Calculated properties

zircon-type ZrSiO4, substitutional Rh on the Si site (Rh_Si), 12.5% Rh by rSCAN => calculated gap between the highest occupied and lowest unoccupied levels 1.061 eV
IrRuMo4W2 in Pmmm, orthorhombic by HSE => volume 15.1 Å3/atom
ZnAuPd2 in Fm-3m, cubic by GGA-PBEsol => volume 14.9 Å3/atom
Y3NdS6 in P21/m, monoclinic, (001) surface plane, 10.6 Å film by r²SCAN => magnetic moment per atom 0.30 Bohr magnetons per atom
CuAuNi2 in P4mm, tetragonal, (110) surface plane, 7.7 Å film by WC => mean density of states in a window of roughly ±0.2 eV centred on EF 1.241 states/eV per atom, electron spin polarization in an energy window around EF -68.20 %, maximum atom-resolved spin moment 0.631 μ_B
CuPt7 in Fm-3m, cubic by rev-vdW-DF2 => mean density of states in a window of roughly ±0.4 eV centred on EF 1.181 states/eV per atom
Ni5Pt4Fe3Mn in Cm, monoclinic by r²SCAN => mean density of states in a window of roughly ±0.4 eV centred on EF 0.576 states/eV per atom, electron spin polarization in an energy window around EF -48.20 %, maximum atom-resolved spin moment 3.809 μ_B, Fe4Pt4Ni5–Mn4Pt4Ni5 mixing energy (I4/m endmembers as reference) -1.747 meV atom⁻¹
Mg2TaN3 in C2/c by GGA-PBEsol => directional harmonic mean hole mass ⟨1/mh*⟩⁻¹ 0.594 m₀, Hill-averaged shear modulus GH 73.09 GPa, E_VRH 189.2 GPa, isotropic Poisson ratio (VRH) 0.295, longitudinal acoustic velocity (polycrystalline average) 6.384 km/s